DFT results

Au<sub>5</sub>Sc (space group P-62m, #189), (10-10) surface, 8.6 Å thick layer
functional: WC
average DOS within approximately ±0.2 eV of the Fermi level: 0.335 states/eV per atom

PdIrHfSc (space group F-43m, #216)
functional: HSE06
average DOS within approximately ±0.2 eV of the Fermi level: 0.408 states/eV per atom
mean Fermi velocity ⟨v<sub>F</sub>⟩: 6.138 10⁵ m/s

PtTe5 (space group Cmmm)
functional: HSE12
average DOS within approximately ±0.2 eV of the Fermi level: 0.217 states/eV per atom

Nb6Mo5Al (space group Immm), (001) surface, 20.3 Å film
functional: optB88-vdW
average DOS within approximately ±0.2 eV of the Fermi level: 0.807 states/eV per atom

Sc2PBi (space group R-3m), (11-20) surface, 5.7 Å film
functional: r2SCAN+SOC
average DOS within approximately ±0.2 eV of the Fermi level: 0.725 states/eV per atom

TiNbPdZn (space group P4mm), (110) surface, 7.9 Å film
functional: r2SCAN+D3(BJ)
average DOS within approximately ±0.2 eV of the Fermi level: 0.719 states/eV per atom

Cu<sub>2</sub>RhMg<sub>3</sub>, (110) slab, approximately 9 Å thick
functional: HSE06
remark: doubtful
average DOS within approximately ±0.2 eV of the Fermi level: 0.508 states/eV per atom

CuRh<sub>4</sub> (space group I4/m, #87), (110) surface, 12.6 Å thick layer
functional: WC
average DOS within approximately ±0.2 eV of the Fermi level: 1.373 states/eV per atom

Sn<sub>2</sub>Rh (space group Fm-3m, #225), (311) surface, 11.4 Å thick layer
functional: r2SCAN
average DOS within approximately ±0.2 eV of the Fermi level: 0.444 states/eV per atom

CoLa<sub>2</sub>Ba (space group R3m, #160)
functional: HSEsol
average DOS within approximately ±0.2 eV of the Fermi level: 0.803 states/eV per atom
mean Fermi velocity ⟨v<sub>F</sub>⟩: 3.695 10⁵ m/s

CuNi<sub>5</sub> (space group P4/mmm, #123), (101) surface, 9.6 Å thick layer
functional: HSE06
average DOS within approximately ±0.2 eV of the Fermi level: 0.321 states/eV per atom
spin polarization near E<sub>F</sub>: -23.71 %
max. atomic spin moment m<sub>s</sub>: 1.084 Bohr magnetons

Ir6Zn5Ge (space group Cmmm), (010) surface, 19.1 Å film
functional: r2SCAN
average DOS within approximately ±0.2 eV of the Fermi level: 0.403 states/eV per atom

Ru<sub>5</sub>TaTi<sub>4</sub> (space group P4/mmm, #123), (110) surface, 8.7 Å thick layer
functional: PBEsol
average DOS within approximately ±0.2 eV of the Fermi level: 0.715 states/eV per atom

MoNbS<sub>2</sub>Se<sub>2</sub> (space group Cm, #8), atomically thin sheet, 2 monolayers
functional: rVV10
average DOS within approximately ±0.2 eV of the Fermi level: 0.620 states/eV per atom

LaNi2Ga (space group P63/mmc)
functional: PBEsol
average DOS within approximately ±0.2 eV of the Fermi level: 0.740 states/eV per atom
shear modulus (VRH average): 38.07 GPa
Young's modulus (Voigt–Reuss–Hill average): 100.4 GPa
c<sub>11</sub>: 178.0 GPa
c<sub>12</sub>: 74.26 GPa
c<sub>13</sub>: 54.43 GPa

Ga<sub>2</sub>Zn<sub>2</sub>Y (space group I4/mmm, #139)
functional: HSE06
average DOS within approximately ±0.2 eV of the Fermi level: 0.193 states/eV per atom